DFT results

formula & symmetry & case & theory & remark & isotropic ²⁹Si hyperfine coupling a [MHz] & axial ²⁹Si hyperfine coupling b (A∥ = a + 2b) [MHz] \\
\hline
4H-SiC & P63mc & vanadium (V, which isn't a vacancy) on Si's site next to a vacancy of Si, 4H polytype, charge -1, spin 1, on the hexagonal site of Si and the quasi-cubic site of Si, about Cs symmetry, nucleus: Si with 4 C at 1.83 to 1.90 Å, 3.7 Å from the atom with the most spin, mean of 2 alike & PBEsol on HSE06 geometries & the isotropic part lacks core polarization & 9.24 & 0.05 \\
diamond cubic silicon & #227 & Co interstitial (Co_i), charge 0, spin 1/2, about D3d symmetry, nucleus: Si with 4 Si at 2.36 Å, 5.9 Å from the atom with the most spin, mean of 12 alike & PBEsol on HSE06 geometries & not HSE06's ground state; another electronic state than HSE06's; not a gapped ground state in this method; the isotropic part lacks core polarization & -0.89 & -0.66 \\